(11-20) PW surface (P-6m2), 6.4 Å slab by PBEsol → average nearest-neighbor distance ⟨d_NN⟩ 2.407 Å, extent of the slab's atomic coordinates along the surface normal 5.182 Å, separation of the closest pair of atoms 2.365 Å
Al2BiSb (P4mm) by optB88-vdW → atomic volume 29.3 Å3/atom
WMo2C3 (P-6m2), neutral N interstitial, 24-atom cell, from the pure elements by PBEsol → defect formation enthalpy ΔH_f 3.77 eV
Al3NPAs (P3m1), (11-20) surface, 7.3 Å film by PBEsol → CBM depth below vacuum 4.06 eV
chalcopyrite As2MgSi, neutral magnesium on the silicon site (Mg_Si), simulation box of 32 atoms by BLYP (remark: doubtful: the moment doesn't fit the electron count, so bands are partly filled on this k-mesh) → net spin magnetisation per cell 1.16 μB, largest local magnetic moment (spin contribution) 0.132 μB
(010) CuLi2O2 surface (Immm), 3.7 Å slab by r2SCAN → largest local magnetic moment (spin contribution) 0.608 μB
(11-20) FTeY surface (R-3m), 4.1 Å slab by PBEsol → CBM depth below vacuum 3.84 eV
Cu2O (Pn-3m), (111) surface, 7.4 Å film by PBEsol+D3 → computed E_g^dir 0.695 eV [measured: bulk Cu2O (Pn-3m): band gap = 2.0 eV (bulk)]
Mo3TaS6Se2 (P3m1), neutral Mo vacancy (site 3 of 3), 36-atom cell, from the pure elements by PET-OMat-S (machine-learned potential) (remark: doubtful: it includes the strain energy of another functional's geometry) → defect formation enthalpy ΔH_f 6.00 eV
stannite Cu2ZnGeS4 (I-42m), neutral Ge vacancy, 32-atom cell, from the pure elements by PET-OMat-S (machine-learned potential) → defect formation enthalpy ΔH_f 3.10 eV
YGaSe3 (P3m1), sheet, 1 layer by HSE06@PBE → computed E_g 0.85 eV
(10-10) wurtzite CGe surface, H-terminated 5.6 Å slab by HSE06@PBE → ionisation energy 5.12 eV